InVO4 (Cmcm), neutral V vacancy, V-rich by r2SCAN meta-GGA => E_f 12.8 eV
cubic NbN (Fm-3m, No. 225), tellurium dissolved at low concentration by r2SCAN meta-GGA (remark: it replaces N; with a chemical potential of -1.78 eV for the replaced atom) => solution energy relative to the elemental solute 6.01 eV
Ti2Cu3 (P4/nmm), (101) surface, ending in half a plane of Cu over TiCu by r2SCAN meta-GGA => local moment on the titanium atoms nearest the surface 0.02 μ_B
rock-salt ZrN (Fm-3m), dilute O solute on N's site by r2SCAN meta-GGA => dissolution enthalpy under solute-saturated conditions 0.49 eV, ΔV on adding the solute 0.4 Å³ per solute atom
monoclinic Cu2ZnSiTe2S2 (C2, No. 5), Al_{Si}, in the growth that favours it most by r2SCAN with HSE06 band edges => formation energy (E_F = E_g/2) 0.17 eV
tetragonal Pt5GaP (100) surface (P4/mmm, No. 123), top layer a half-occupied layer of Pt2Ga, then Pt3P by r2SCAN meta-GGA => displacement of surface platinum atoms away from the middle of the slab -0.17 Å, displacement of surface gallium atoms away from the middle of the slab 0.16 Å
trigonal Zr6CN (2-1-12) surface (P-31c, No. 163), top layer C, then 2 Zr by r2SCAN meta-GGA => workfunction 3.6 eV
MgZnO (Mg fraction 0.938) (Fm-3m, No. 225), randomly mixed alloy by HSE06 hybrid DFT => theoretical SOC-corrected band gap 6.06 eV